Calculated properties

With DFT-PBEsol, we obtain for Ba4BiAs3O10 (P1, #1) a volumetric mass density of 6.128 g/cm3, an average nearest-neighbor distance ⟨d_NN⟩ of 2.009 Å, a lattice constant b of 7.111 Å, a lattice parameter c of 7.350 Å and an average distance from the As site to its first coordination shell of 1.913 Å. With DFT-PBEsol, we obtain for CsLiZnTe2 (P3m1) an incompressibility of 25 GPa.